Q: What does r²SCAN give for an O atom (bonded to 2 In and 2 Zn; 2.72 Å from the defect) at an O vacancy holding one H (charge -1; as H on metal; the missing O was bonded to 3 In and 1 Ga; nearest metals In at 2.0 Å, Ga at 2.1 Å, In at 2.2 Å, In at 2.2 Å and Zn at 3.3 Å) in amorphous mixed oxide of indium, gallium and zinc in the atomic proportions 3:1:2 (remark: such values missed their lab check; a learned potential made the glass; it may ionize in a larger cell; metals trap two of the electrons, and in HSE06 such forms are almost never as stable as charge +1)?
A: The quadrupole coupling C_Q of ¹⁷O is 2.40 MHz and the field-gradient asymmetry η is 0.33.